Task: estimate the BEEF-vdW result for orthorhombic Al$_{4}$TiSnO$_{10}$ in Amm2, orthorhombic (remark: doubtful).
Answer: harmonic mean of the directional hole effective masses 2.188 mₑ

Task: estimate the DFT (PBEsol) result for orthorhombic CsNbS$_{3}$ in Amm2, orthorhombic.
Answer: harmonic mean of the directional hole effective masses 0.815 mₑ, G$_{H}$ 8.71 GPa, Hill-averaged Young's modulus 22.49 GPa, isotropic Poisson ratio (VRH) 0.291 and polycrystalline P-wave velocity 2.765 km s⁻¹

Task: estimate the DFT (r2SCAN) result for Zn3Si2GeP6 in C2.
Answer: harmonic mean of the directional hole effective masses 0.267 mₑ, maximum zone-centre phonon frequency ω$_{max}$ of the modelled cell 493.6 cm-1 and enthalpy of mixing ΔH$_{mix}$ from the P-4m2 end members ZnGeP$_{2}$ and ZnSiP$_{2}$ -0.539 meV/atom

Task: estimate the DFT (PBEsol) result for monoclinic Cs$_{2}$AcLaS$_{4}$ in P2/m, monoclinic (remark: doubtful).
Answer: harmonic mean of the directional hole effective masses 1.722 mₑ

Q: What does DFT (PBEsol) give for PbGe4SeTe4 in I4/mmm (remark: doubtful: the gap is so narrow that the bands may be inverted)?
A: The harmonic mean of the directional hole effective masses is 0.149 mₑ.

Task: estimate the DFT (r2SCAN) result for monoclinic GaScGe$_{2}$O$_{7}$ in C2, monoclinic (remark: doubtful).
Answer: harmonic mean of the directional hole effective masses 1.513 mₑ

Q: What does DFT (r2SCAN) give for AsVO4 in I41/amd?
A: The harmonic mean of the directional hole effective masses is 0.516 mₑ.

Q: What does r2SCAN+D3(BJ) give for Sr3CaN2Br2 in R-3m (remark: doubtful)?
A: The harmonic mean of the directional hole effective masses is 2.424 mₑ.